Crystal & System & Method & As Bader charge averaged over 4 atoms located 2.7 Å from the center of the defect [e] & Ga Bader charge averaged over 11 atoms located 4.1 Å from the center of the defect [e] \\
\hline
ZB GaAs & gallium-site calcium, charge state -1 & r²SCAN & -0.91 & 0.67 \\